{"compound": "neutral loss of OH on electron ionization of gaseous TaCl4(OH) (products: TaCl4⁺ + OH + 2 e⁻)", "method": "r2SCAN-D4//ωB97X-D3(BJ)", "remark": "not checked against measurements", "thermochemical threshold energy at 0 K [eV]": 11.43}
{"compound": "the gas-phase dissociative ionization e⁻ + SiH3(CF3) → SiH2(CF3) + H⁺ + 2 e⁻", "method": "ωB97M-V//ωB97X-D3(BJ)", "remark": "not checked against measurements", "thermochemical threshold energy at 0 K [eV]": 17.43}
{"compound": "the gas-phase ion-pair formation e⁻ + NbOF2 → NbOF⁺ + F⁻ + e⁻", "method": "CCSD(T)//ωB97X-D3(BJ)", "remark": "not checked against measurements; some of this molecule's thresholds have a large triples correction", "thermochemical threshold energy at 0 K [eV]": 11.06}
{"compound": "gas-phase dissociative electron attachment e⁻ + i-C3F7I → i-C3F7⁻ + I", "system": "parent molecule: heptafluoro-2-iodopropane", "method": "ωB97M-V//ωB97X-D3(BJ)", "remark": "not checked against measurements", "thermochemical threshold energy at 0 K [eV]": -0.50}
{"compound": "gas-phase dissociative ionization e⁻ + PCl2(NHMe) → PCl2 + NHMe⁺ (rearranged) + 2 e⁻", "method": "CCSD(T)//ωB97X-D3(BJ)", "remark": "not checked against measurements", "thermochemical threshold energy at 0 K [eV]": 9.30}
{"compound": "reaction W(NH2)(g) + e⁻ → W(g) + NH2⁺(g) + 2e⁻", "method": "PBE0-D3(BJ)//ωB97X-D3(BJ)", "remark": "not checked against measurements; includes a large, rough spin-orbit shift; a ground state's spin is unsure", "thermochemical threshold energy at 0 K [eV]": 14.56}
{"compound": "gas-phase dissociative ionization e⁻ + SnMe3(SiCl3) → SnMe2(SiCl3) + CH3⁺ + 2 e⁻", "method": "PBE0-D3(BJ)//ωB97X-D3(BJ)", "remark": "not checked against measurements", "thermochemical threshold energy at 0 K [eV]": 12.82}
{"compound": "process e⁻ + CF3CN → CF3⁻ + CN (DEA, gas phase)", "system": "parent molecule: trifluoroacetonitrile", "method": "r2SCAN-D4//ωB97X-D3(BJ)", "remark": "not checked against measurements", "thermochemical threshold energy at 0 K [eV]": 3.12}